| compound | system | theory | remark | quadrupole coupling C_Q of ⁶⁷Zn [MHz] |
|---|---|---|---|---|
| amorphous InGaZnO4 cooled from the melt at 3 K/ps | Zn atom (bonded to 4 O; 2.54 Å from the defect) at interstitial H (charge +1; as a hydroxyl; nearest metals Ga at 2.3 Å, Zn at 2.4 Å, Zn at 2.5 Å, Ga at 2.6 Å and Zn at 3.2 Å) | LAK on r2SCAN geometries | such values missed their lab check; a learned potential made the glass | 29.3 |
| amorphous In-Zn oxide (In:Zn = 1:3) | Zn atom (bonded to 4 O at 1.92 to 2.05 Å) (the lower in coupling of 2 such), defect-free, quenched sample 2 | LAK on r2SCAN geometries | such values missed their lab check; a learned potential made the glass | -16.4 |